Formula	System	Functional	Remark	net Ru loading per cycle at T = 100 °C [atoms/nm²]	net Ru loading per cycle at T = 200 °C [atoms/nm²]
Ru(CO)$_5$/CH$_3$OH thermal ALD process for Ru on Ru(0001)	doses: 10 Pa for 2 s then 100 Pa for 10 s, with 5 s purges	a mean-field microkinetic model on optB88-vdW//rev-vdW-DF2 (worse than guessing on published processes)	this model missed its lab check; the model has no sink for the precursor's carbon, so any that stays limits growth; unlimited, CVD-like growth from an endless supply of gas, with solid C favoured	5.5	4300